Calculations on a Zn atom (with a share of the trapped electrons; neighbours O at 1.91 and 2.03 Å; nearest metal Ga at 2.51 Å; 1.72 Å from the defect) at an O vacancy (charge 0; the missing O was bonded to 2 In, 1 Ga and 1 Zn; nearest metals Ga at 1.6 Å, Zn at 1.7 Å, In at 2.5 Å, In at 3.2 Å and Ga at 3.8 Å) in low-density amorphous InGaZnO4 (5.24 g/cm³) with LAK on r²SCAN geometries (remark: such values missed their lab check; a learned potential made the glass) yield a nuclear quadrupole coupling constant C_Q of ⁶⁷Zn of 40.8 MHz and a ηQ of 0.53.